{"compound": "bulk GaAs (F-43m) in which 3.12% of the gallium sites are occupied by zirconium (impurity density 6.9×10²⁰ cm⁻³)", "system": "neutral dopants on a regular lattice, r2SCAN cell of the dopant-free crystal, SOC off", "method": "TASK on r2SCAN geometries", "remark": "not checked against measurements", "mean energy of the minority-spin Zr d level in the conduction band above the valence band edge [eV]": 2.49, "bottom of the minority-spin Zr d level in the conduction band above the valence band edge [eV]": 2.28, "top of the minority-spin Zr d level in the conduction band above the valence band edge [eV]": 2.86, "fractional occupation of the conduction-band Zr d level in the minority spin channel [%]": 0.0, "Zr character of the minority-spin Zr d resonance in the conduction band [%]": 44}